Computed values

Within vdW-DF3-opt2, neutral Zn on the In site in ZnIn₂Se₄ [P-42m, no. 111] (vs. pure elements, 28 atoms/cell) (remark: doubtful: it includes the strain energy of another functional's geometry) is found to have a formation enthalpy of 0.91 eV.

Within WC, a neutral vacant Sb site (site 4 of 4) in In₄GaPSb₄ [Cm, no. 8] (vs. pure elements, 30 atoms/cell) (remark: doubtful: it includes the strain energy of another functional's geometry) is found to have a formation enthalpy of 2.42 eV.

Within PET-OMAD-S (machine-learned potential), a neutral Rh-on-Pt antisite (next to 4 Pt and 8 Rh) in Rh3Pt5 [C2] (32-atom cell, Pt-rich) is found to have a formation enthalpy of 0.05 eV.

Within N12, a neutral vacant Na site in CsNa₂CuO₂ [I4/mmm, no. 139] (vs. pure elements, 30 atoms/cell) (remark: doubtful: it includes the strain energy of another functional's geometry) is found to have a formation enthalpy of 1.64 eV.

Within SCAN+rVV10, a neutral vacant Ca site in hR6-CaSi₂ (Si-rich limit, 24-atom supercell) (remark: doubtful: it includes the strain energy of another functional's geometry) is found to have a formation enthalpy of 1.51 eV.

Within PBEsol, neutral Ni on the Al site (site 3 of 3) in Sc₂NiAl₈ [P4/mmm, no. 123] (vs. pure elements, 44 atoms/cell) is found to have a formation enthalpy of -0.06 eV.

A neutral vacant Ir site (next to 6 Fe and 6 Ir) in FeIr₂ [P2₁/m, no. 11] (Ir-rich limit, 24-atom supercell) was studied in vdW-DF-cx (remark: doubtful: it includes the strain energy of another functional's geometry), where its formation enthalpy equals 2.64 eV.

A neutral vacant Ge site (next to 1 Ni, 3 Pt and 6 Ti) in Ti₄Pt₃NiGe₄ [Amm2, no. 38] (vs. pure elements, 24 atoms/cell) was studied in HSE06 (remark: doubtful: it includes the strain energy of another functional's geometry), where its formation enthalpy equals 4.55 eV.

A neutral C interstitial in WNi2 [P6/mmm] (36-atom cell, Ni-rich) was studied in PBEsol, where its formation enthalpy equals 0.38 eV.

Within LDA, neutral Ag on the Na site (site 2 of 2) in Na₂AgSbBr₆ [R3, no. 146] (vs. pure elements, 40 atoms/cell) (remark: doubtful: it includes the strain energy of another functional's geometry) is found to have a formation enthalpy of 2.89 eV.

Within PET-OMat-S (machine-learned potential), neutral In on the As site (site 2 of 3) in In₆As₅Sb [P-1, no. 2] (vs. pure elements, 24 atoms/cell) is found to have a formation enthalpy of 0.23 eV.

A neutral vacant Sr site in Ba₈Sr₆Ir [R-3, no. 148] (vs. pure elements, 30 atoms/cell) was studied in MACE-MPA-0 (machine-learned potential), where its formation enthalpy equals 0.76 eV.

Within PBEsol, neutral Sn on the Ge site (site 2 of 4) in SnSi₅C₂Ge₄ [P1, no. 1] (vs. pure elements, 24 atoms/cell) (remark: doubtful: the cells may differ in a second way, such as a distortion that only some of them made, so their differences needn't come from the stated change) is found to have a formation enthalpy of 0.53 eV.

Within PBEsol, a neutral Au-on-Cu antisite in AuCuSn3 [P-1] (30-atom cell, from the pure elements) is found to have a formation enthalpy of -0.36 eV.

A neutral S interstitial in Ga2STe2 [Imm2] (35-atom cell, from the pure elements) was studied in PET-OMat-S (machine-learned potential), where its formation enthalpy equals 0.98 eV.

Within PET-MAD-S 1.6 (machine-learned potential), neutral Ir on the Ca site in CaIrSn₃ [I4mm, no. 107] (vs. pure elements, 25 atoms/cell) is found to have a formation enthalpy of 3.26 eV.